r2SCAN+U gives Ba3Fe2TeO9 (No. 186) (at 600 K) a lattice contribution to the thermal conductivity along a within one grain of size 100 nm of 1.5 W/(m·K), a lattice thermal conductivity along the b axis within a single 100 nm grain of 1.5 W/(m·K) and a κ_L along c in a single 100 nm grain of 1.4 W/(m·K).